Computed values

PdCu₂Cs₂Br₆ in C2/m, no. 12 by r²SCAN+rVV10 shifted to the HSE06 gap → refractive index at long wavelengths 2.18, electronic permittivity 4.75, refractive index at 589 nm 2.87, birefringence at long wavelengths 0.529, birefringence at 589 nm 1.648, onset of direct absorption at 1 per μm 1.82 eV
La3Ta2N5Se2 in I4/mmm by r²SCAN shifted to the HSE06 gap → refractive index at long wavelengths 3.17, electronic permittivity 10.0, refractive index at 589 nm 3.42, birefringence at long wavelengths 0.284, birefringence at 589 nm 0.146, onset of direct absorption at 1 per μm 0.91 eV
WMoTe2Se2 in P3m1 by r²SCAN shifted to the HSE06 gap + spin-orbit coupling → refractive index at long wavelengths 3.79, electronic permittivity 14.4, refractive index at 589 nm 4.30, birefringence at long wavelengths 0.804, birefringence at 589 nm 0.945, onset of direct absorption at 1 per μm 1.27 eV
Sr₂RbAtO₆ in R3̄, no. 148 by r²SCAN shifted to the HSE06 gap → refractive index at long wavelengths 1.82, electronic permittivity 3.31, refractive index at 589 nm 1.86, birefringence at long wavelengths 0.022, birefringence at 589 nm 0.027, Abbe number 23
Ca₄PNSe in Cmcm, no. 63 by r²SCAN shifted to the HSE06 gap → refractive index at long wavelengths 2.45, electronic permittivity 6.02, refractive index at 589 nm 2.73, birefringence at long wavelengths 0.054, birefringence at 589 nm 0.154, onset of direct absorption at 1 per μm 2.05 eV
Na₃Ir(NO₂)₆ (sodium hexanitroiridate(III)) in R3̄m, no. 166 by r²SCAN shifted to the HSE06 gap → refractive index at long wavelengths 1.80, electronic permittivity 3.23, refractive index at 589 nm 1.84, birefringence at long wavelengths 0.233, birefringence at 589 nm 0.250, Abbe number 24
BaNpO₄(OH)·H₂O in P1̄, no. 2 by r²SCAN shifted to the HSE06 gap → refractive index at long wavelengths 1.84, electronic permittivity 3.40, refractive index at 589 nm 1.88, birefringence at long wavelengths 0.219, birefringence at 589 nm 0.233, Abbe number 29
PaHg₃Se₂Br₆ in C2/m, no. 12 by r²SCAN+rVV10 shifted to the HSE06 gap → refractive index at long wavelengths 2.71, electronic permittivity 7.35, refractive index at 589 nm 2.79, birefringence at long wavelengths 0.799, birefringence at 589 nm 1.394, onset of direct absorption at 1 per μm 0.83 eV
AuLiI₆ in P1̄, no. 2 by r²SCAN+rVV10 shifted to the HSE06 gap → refractive index at long wavelengths 2.80, electronic permittivity 7.82, refractive index at 589 nm 2.46, birefringence at long wavelengths 0.709, birefringence at 589 nm 1.072, onset of direct absorption at 1 per μm 1.44 eV
Na2Zn2TeO6 in C2/m by r²SCAN shifted to the HSE06 gap → refractive index at long wavelengths 1.77, electronic permittivity 3.14, refractive index at 589 nm 1.80, birefringence at long wavelengths 0.083, birefringence at 589 nm 0.088, Abbe number 44
GeVI₄ in C2/m, no. 12 by r²SCAN+U+rVV10 shifted to the HSE06 gap → refractive index at long wavelengths 2.49, electronic permittivity 6.18, refractive index at 589 nm 2.69, birefringence at long wavelengths 0.126, birefringence at 589 nm 0.181, onset of direct absorption at 1 per μm 2.86 eV
P₄N₄Cl₈ in P4₂/n, no. 86 by r²SCAN+rVV10 shifted to the HSE06 gap → refractive index at long wavelengths 1.77, electronic permittivity 3.14, refractive index at 589 nm 1.80, birefringence at long wavelengths 0.045, birefringence at 589 nm 0.047, Abbe number 45; vs experimental value: refractive index 1.675 (at 589 nm, along c, 298 K)
TlFeBr3 in Pnma by r²SCAN+U+rVV10 shifted to the HSE06 gap → refractive index at long wavelengths 2.14, electronic permittivity 4.60, refractive index at 589 nm 2.22, birefringence at long wavelengths 0.028, birefringence at 589 nm 0.032, Abbe number 19
C₆H₁₄Bi₂I₈N₂O₄S₂ in P2₁, no. 4 by r²SCAN+rVV10 shifted to the HSE06 gap → refractive index at long wavelengths 2.18, electronic permittivity 4.77, refractive index at 589 nm 2.35, birefringence at long wavelengths 0.042, birefringence at 589 nm 0.061, Abbe number 8.6
Np₃ScCs₄S₈ in R3̄m, no. 166 by r²SCAN+rVV10 shifted to the HSE06 gap → refractive index at long wavelengths 2.48, electronic permittivity 6.14, refractive index at 589 nm 2.65, birefringence at long wavelengths 0.419, birefringence at 589 nm 0.543, onset of direct absorption at 1 per μm 1.14 eV
Bi₆PbS₁₀ in R3̄m, no. 166 by r²SCAN shifted to the HSE06 gap + spin-orbit coupling → refractive index at long wavelengths 3.89, electronic permittivity 15.1, refractive index at 589 nm 4.75, birefringence at long wavelengths 0.295, birefringence at 589 nm 0.660, onset of direct absorption at 1 per μm 0.80 eV
Sr4Mn3O10 in Cmce by r²SCAN+U shifted to the HSE06 gap → refractive index at long wavelengths 2.15, electronic permittivity 4.61, refractive index at 589 nm 2.23, birefringence at long wavelengths 0.078, birefringence at 589 nm 0.083, Abbe number 18
ZnCdSi₂P₄ in I4̄, no. 82 by r²SCAN shifted to the HSE06 gap → refractive index at long wavelengths 3.03, electronic permittivity 9.17, refractive index at 589 nm 3.35, birefringence at long wavelengths 0.007, birefringence at 589 nm 0.013, onset of direct absorption at 1 per μm 2.71 eV
MgCuSi₄O₁₀ in P4/ncc, no. 130 by r²SCAN shifted to the HSE06 gap → refractive index at long wavelengths 1.59, electronic permittivity 2.52, refractive index at 589 nm 1.60, birefringence at long wavelengths 0.036, birefringence at 589 nm 0.041, Abbe number 67
CeCs₃F₇ in Cm, no. 8 by r²SCAN shifted to the HSE06 gap → refractive index at long wavelengths 1.50, electronic permittivity 2.24, refractive index at 589 nm 1.51, birefringence at long wavelengths 0.006, birefringence at 589 nm 0.006, Abbe number 45
Ba2HfF8 in Pnma by r²SCAN shifted to the HSE06 gap → refractive index at long wavelengths 1.57, electronic permittivity 2.45, refractive index at 589 nm 1.57, birefringence at long wavelengths 0.014, birefringence at 589 nm 0.014, Abbe number 99
AgPSe3 in C2/m by r²SCAN+rVV10 shifted to the HSE06 gap → refractive index at long wavelengths 3.09, electronic permittivity 9.57, refractive index at 589 nm 3.74, birefringence at long wavelengths 0.394, birefringence at 589 nm 0.839, onset of direct absorption at 1 per μm 1.75 eV
PaTl₂I₂Br₄ in C2/m, no. 12 by r²SCAN+rVV10 shifted to the HSE06 gap → refractive index at long wavelengths 1.98, electronic permittivity 3.90, refractive index at 589 nm 2.02, birefringence at long wavelengths 0.027, birefringence at 589 nm 0.030, Abbe number 28
Bi₂Sr₂Ra in P3̄m1, no. 164 by r²SCAN+rVV10 shifted to the HSE06 gap → refractive index at long wavelengths 2.88, electronic permittivity 8.28, refractive index at 589 nm 3.98, birefringence at long wavelengths 0.073, birefringence at 589 nm 0.680, onset of direct absorption at 1 per μm 1.53 eV
SrCa3Ti4O12 in Pm by r²SCAN shifted to the HSE06 gap → refractive index at long wavelengths 2.22, electronic permittivity 4.93, refractive index at 589 nm 2.30, birefringence at long wavelengths 0.009, birefringence at 589 nm 0.011, Abbe number 20
C13H21BrN2O in P-1 by r²SCAN+rVV10 shifted to the HSE06 gap → refractive index at long wavelengths 1.70, electronic permittivity 2.90, refractive index at 589 nm 1.74, birefringence at long wavelengths 0.224, birefringence at 589 nm 0.254, Abbe number 28
K2LaSmS4 in P2/m by r²SCAN+rVV10 shifted to the HSE06 gap → refractive index at long wavelengths 2.16, electronic permittivity 4.65, refractive index at 589 nm 2.26, birefringence at long wavelengths 0.116, birefringence at 589 nm 0.146, Abbe number 14
In₂Pb₃Cl₈ in C2/m, no. 12 by r²SCAN+rVV10 shifted to the HSE06 gap → refractive index at long wavelengths 2.03, electronic permittivity 4.13, refractive index at 589 nm 2.14, birefringence at long wavelengths 0.014, birefringence at 589 nm 0.033, Abbe number 12
Ag₃CsF₆ in P1, no. 1 by r²SCAN shifted to the HSE06 gap → refractive index at long wavelengths 2.25, electronic permittivity 5.08, refractive index at 589 nm 2.98, birefringence at long wavelengths 0.748, birefringence at 589 nm 1.621, onset of direct absorption at 1 per μm 2.21 eV
LiZrCO₇P in P2₁, no. 4 by r²SCAN shifted to the HSE06 gap → refractive index at long wavelengths 1.57, electronic permittivity 2.48, refractive index at 589 nm 1.59, birefringence at long wavelengths 0.041, birefringence at 589 nm 0.042, Abbe number 50
PbFCl-type NdSeF by r²SCAN shifted to the HSE06 gap → refractive index at long wavelengths 2.47, electronic permittivity 6.10, refractive index at 589 nm 2.67, birefringence at long wavelengths 0.207, birefringence at 589 nm 0.331, onset of direct absorption at 1 per μm 2.14 eV
CuCeRb₂F₈ in P1̄, no. 2 by r²SCAN shifted to the HSE06 gap → refractive index at long wavelengths 1.57, electronic permittivity 2.48, refractive index at 589 nm 1.61, birefringence at long wavelengths 0.080, birefringence at 589 nm 0.115, Abbe number 18